Calculations on Cs5HBr4 (space group I4/mmm, no. 139) with r2SCAN+rVV10 shifted to the HSE06 gap yield a photon energy at which the direct absorption coefficient reaches 1 μm⁻¹ of 3.97 eV, a calculated absorption edge offset above E_g of 0.15 eV, a photon energy at which the direct absorption coefficient reaches 10 μm⁻¹ of 4.79 eV, a direct absorption coefficient at 589 nm of 0.00 per μm and an ideal solar cell efficiency η (thickness L = 0.5 μm, direct absorption) of 0.0 %.

Calculations on CoTl3Rb3F8 (space group R-3m, no. 166) with r2SCAN+U shifted to the HSE06 gap yield a photon energy at which the direct absorption coefficient reaches 1 μm⁻¹ of 3.77 eV, a calculated absorption edge offset above E_g of 0.08 eV, a photon energy at which the direct absorption coefficient reaches 10 μm⁻¹ of 4.79 eV, a direct absorption coefficient at 589 nm of 0.00 per μm and an ideal solar cell efficiency η (thickness L = 0.5 μm, direct absorption) of 0.3 %.

With r2SCAN shifted to the HSE06 gap, we obtain for Bi4O5Br2 (space group P21, no. 4) a photon energy at which the direct absorption coefficient reaches 1 μm⁻¹ of 3.98 eV, a calculated absorption edge offset above E_g of 0.30 eV, a photon energy at which the direct absorption coefficient reaches 10 μm⁻¹ of 4.51 eV, a direct absorption coefficient at 589 nm of 0.00 per μm and an ideal solar cell efficiency η (thickness L = 0.5 μm, direct absorption) of 0.1 %.

Calculations on Na3Rb2IO6 (space group C2/m, no. 12) with r2SCAN shifted to the HSE06 gap yield a photon energy at which the direct absorption coefficient reaches 1 μm⁻¹ of 4.71 eV, a calculated absorption edge offset above E_g of 0.74 eV, a photon energy at which the direct absorption coefficient reaches 10 μm⁻¹ of 5.37 eV, a direct absorption coefficient at 589 nm of 0.00 per μm and an ideal solar cell efficiency η (thickness L = 0.5 μm, direct absorption) of 0.0 %.

With r2SCAN+U shifted to the HSE06 gap, we obtain for K2VF5 (space group Immm) a photon energy at which the direct absorption coefficient reaches 1 μm⁻¹ of 6.31 eV, a calculated absorption edge offset above E_g of 2.57 eV, a photon energy at which the direct absorption coefficient reaches 10 μm⁻¹ of 6.34 eV, a direct absorption coefficient at 589 nm of 0.00 per μm and an ideal solar cell efficiency η (thickness L = 0.5 μm, direct absorption) of 0.0 %.

With r2SCAN shifted to the HSE06 gap, we obtain for Mg2SiS4 (space group I-42m, no. 121) a photon energy at which the direct absorption coefficient reaches 1 μm⁻¹ of 5.08 eV, a calculated absorption edge offset above E_g of 0.31 eV, a photon energy at which the direct absorption coefficient reaches 10 μm⁻¹ of 5.53 eV, a direct absorption coefficient at 589 nm of 0.00 per μm and an ideal solar cell efficiency η (thickness L = 0.5 μm, direct absorption) of 0.0 %.

With r2SCAN+U shifted to the HSE06 gap, we obtain for Mg14MnVO16 (space group P4/mmm) a photon energy at which the direct absorption coefficient reaches 1 μm⁻¹ of 4.23 eV, a calculated absorption edge offset above E_g of 1.15 eV, a photon energy at which the direct absorption coefficient reaches 10 μm⁻¹ of 5.15 eV, a direct absorption coefficient at 589 nm of 0.00 per μm and an ideal solar cell efficiency η (thickness L = 0.5 μm, direct absorption) of 0.1 %.

Calculations on ScNa3Cl6 (space group P21/c, no. 14) with r2SCAN shifted to the HSE06 gap yield a photon energy at which the direct absorption coefficient reaches 1 μm⁻¹ of 5.68 eV, a calculated absorption edge offset above E_g of 0.05 eV, a photon energy at which the direct absorption coefficient reaches 10 μm⁻¹ of 5.76 eV, a direct absorption coefficient at 589 nm of 0.00 per μm and an ideal solar cell efficiency η (thickness L = 0.5 μm, direct absorption) of 0.0 %.

With r2SCAN+rVV10 shifted to the HSE06 gap, we obtain for C9H10O4 (space group P-1, no. 2) a photon energy at which the direct absorption coefficient reaches 1 μm⁻¹ of 4.16 eV, a calculated absorption edge offset above E_g of 0.01 eV, a photon energy at which the direct absorption coefficient reaches 10 μm⁻¹ of 4.21 eV, a direct absorption coefficient at 589 nm of 0.00 per μm and an ideal solar cell efficiency η (thickness L = 0.5 μm, direct absorption) of 0.0 %.

With r2SCAN+rVV10 shifted to the HSE06 gap, we obtain for YTlSiS4 (space group P21/m, no. 11) a photon energy at which the direct absorption coefficient reaches 1 μm⁻¹ of 3.80 eV, a calculated absorption edge offset above E_g of 0.41 eV, a photon energy at which the direct absorption coefficient reaches 10 μm⁻¹ of 4.30 eV, a direct absorption coefficient at 589 nm of 0.00 per μm and an ideal solar cell efficiency η (thickness L = 0.5 μm, direct absorption) of 0.5 %.

With r2SCAN shifted to the HSE06 gap, we obtain for TlNbP2O8 (space group C2/m, no. 12) a photon energy at which the direct absorption coefficient reaches 1 μm⁻¹ of 4.08 eV, a calculated absorption edge offset above E_g of 0.33 eV, a photon energy at which the direct absorption coefficient reaches 10 μm⁻¹ of 4.23 eV, a direct absorption coefficient at 589 nm of 0.00 per μm and an ideal solar cell efficiency η (thickness L = 0.5 μm, direct absorption) of 0.1 %.

With r2SCAN+rVV10 shifted to the HSE06 gap, we obtain for triclinic N2H8Mo4O13 a photon energy at which the direct absorption coefficient reaches 1 μm⁻¹ of 4.65 eV, a calculated absorption edge offset above E_g of 0.05 eV, a photon energy at which the direct absorption coefficient reaches 10 μm⁻¹ of 4.92 eV, a direct absorption coefficient at 589 nm of 0.00 per μm and an ideal solar cell efficiency η (thickness L = 0.5 μm, direct absorption) of 0.0 %.